{"formula": "Ru", "sg": "P63/mmc", "case": "cleavage through a sheet of Ir on Ru sites in the (0001) plane, 3.95 Ir per nm² or 1 per 4 primitive cells of the plane, neutral cell, cut between atomic planes 2.13 Å apart", "xc": "RPBE on rescaled r2SCAN geometries", "remark": "the same calculation in r2SCAN missed its lab check", "change in the relaxed work of separation per Ir atom (its segregation energy from the crystal to the new surface, negative if it embrittles) [eV]": -0.19, "relative change in the relaxed work of separation (from the pure crystal's) [%]": -2.4}